Computed values

surface step CH2NC(CH3)NC* + O* → CHNC(CH3)NC* + OH* on the (0001) face of ruthenium / harmonic transition-state theory on rev-vdW-DF2 (remark: this method missed its lab check on barriers) / lg(kf/s⁻¹) at 200 °C, site-normalised, unit coverages: 0.5 / lg(kf/s⁻¹) at 300 °C, site-normalised, unit coverages: 2.7 / lg(kf/s⁻¹) at 400 °C, site-normalised, unit coverages: 4.2 / log10 kb (s⁻¹ per site, unit coverages) at 300 °C: 5.2
reaction Mo((CH3)3CN)2(C2H5)Cl* → Mo((CH3)3CN)2Cl* + C2H5* on Mo(110) / harmonic transition-state theory on r2SCAN+rVV10//rev-vdW-DF2 (remark: the same calculation in rev-vdW-DF2 missed its lab check on barriers; a bond is so stretched that an adsorbate may be little more than its pieces; an earlier saddle may be higher) / lg(k_fwd/s⁻¹) at 200 °C: 11.2 / lg(k_fwd/s⁻¹) at 300 °C: 11.4 / lg(k_fwd/s⁻¹) at 400 °C: 11.6